## Mn2FeTaO6 [R3]
r2SCANh results
calculated maximum gap around the Fermi energy: 1.964 eV
calculated energy of the lowest unoccupied state relative to the highest occupied state: 1.964 eV
highest spin moment of any atom: 4.334 μ_B

## (101)-oriented Ru2Co3Al5 surface [P4/mmm], 11.3 Å thick film
HSEsol results
work function Φ: 4.00 eV

## Ti2Sn2SSe7 [P3m1], neutral interstitial Se, 36-atom supercell, elemental reference states
rVV10 results
remark: doubtful: the cells may differ in a second way, such as a distortion that only some of them made, so their differences needn't come from the stated change
defect formation enthalpy ΔHf: 0.99 eV

## EuCuOSe [P4/nmm], (100) surface, 3.9 Å film
BEEF-vdW results
magnetic moment per atom: 1.58 μB/atom

## Cu2HgSiS4 [I-42m]
PBEsol results
K0: 85 GPa

## HfW3N2 [P4mm], neutral W-site vacancy (site 3 of 3), 24-atom supercell, elemental reference states
r2SCAN results
defect formation enthalpy ΔHf: 0.09 eV

## (110)-oriented Mg8Au3Sn2 surface [Cmmm], 7.6 Å thick film
r2SCAN+D3(BJ) results
calculated Eg: 0.00 eV

## Ir3Ni [Pmmm], neutral antisite Ni on the Ir sublattice (next to 10 Ir and 2 Ni), Ir-rich limit, 32-atom supercell
HSE06 results
remark: doubtful: it includes the strain energy of another functional's geometry
defect formation enthalpy ΔHf: 0.29 eV

## SrCaCu2P2 [P-3m1], (11-20) surface, 6.0 Å film
HSE06 results
calculated minimum direct energy gap: 1.122 eV

## CuAlSTe [I212121], Sn-on-Al substitution, 1/8 substitution
HSE06 results
remark: doubtful
calculated maximum gap around the Fermi energy: 0.478 eV

## CuF3 [Im-3], Pt substituting for Cu, 1 in 8
PET-OMat-S (machine-learned potential) results
ΔE_sub: -0.81 eV

## Rb3RhCl5F [Cm]
HLE17 results
remark: doubtful
conduction-band effective mass: 3.38 m_0

## In7Te10 [R32], Cd-on-In substitution (site 3 of 3), 1/14 substitution
HSE06 results
calculated maximum gap around the Fermi energy: 1.593 eV
calculated energy of the lowest unoccupied state relative to the highest occupied state: 0.000 eV

## (001)-oriented pyrite-type SnN2 surface, 7.6 Å thick film
HSE12s results
remark: doubtful: it includes the strain energy of another functional's geometry
surface energy per unit area: 1.73 J/m2

## Ta2O5 [Pbam], neutral O-site vacancy (site 1 of 3), O-rich limit, 28-atom supercell
r2SCAN results
defect formation enthalpy ΔHf: 6.26 eV

## SrIrGe2 [C2/c]
r2SCAN results
length of lattice vector a: 4.530 angstrom
length of lattice vector b: 17.42 angstrom
length of lattice vector c: 4.318 angstrom

## TaV5Ni2 [P-4m2]
HSE06 results
DOS within ~0.4 eV of EF: 0.841 states/eV per atom

## LiVO2 [I41/amd], neutral interstitial O, 32-atom supercell, elemental reference states
HSE06 results
remark: doubtful: it includes the strain energy of another functional's geometry
defect formation enthalpy ΔHf: 2.64 eV

## In6P5As [Pm], neutral P vacancy (site 5 of 5), 24-atom cell, from the pure elements
r2SCAN results
defect formation enthalpy ΔHf: 2.77 eV

## (11-20)-oriented β-SrCN2 surface, 5.9 Å thick film
SG4 results
VBM depth below vacuum: 3.49 eV

## VW4Sn [Amm2]
PBEsol results
DOS within ~0.4 eV of EF: 0.696 states/eV per atom
V5Sn–W5Sn mixing energy (Cmmm endmembers as reference): 16.85 meV atom⁻¹

## Ca3La2 [R-3m]
PET-MAD-S 1.6 (machine-learned potential) results
formation energy per atom: 0.01 eV per atom

## BC8 Si, vanadium at a substitutional site, 1/64 substitution
rMS-RPBEl results
remark: doubtful: the moment doesn't fit the electron count, so bands are partly filled on this k-mesh
calculated energy of the lowest unoccupied state relative to the highest occupied state: 0.000 eV

## Ba2YB2O6Cl [P21/m], neutral O-site vacancy (site 3 of 4), 48-atom simulation cell
evGW@r2SCAN results
calculated energy of the lowest unoccupied state relative to the highest occupied state: 4.412 eV